Computed values

PBE+D3(BJ) gives ZnSnO3 (C2/m) an electron band mass of 0.16 m₀.

r²SCAN predicts that TiZrO4 (P21) (remark: doubtful) has an electron band mass of 4.24 m₀.

r2SCAN+D3(BJ) predicts that Ga4TeSe3 (Cm) has an electron band mass of 0.17 m₀.

r2SCAN+D3(BJ) predicts that a sheet of GaTe (R3m) (2 layers) has an electron band mass of 0.27 m₀.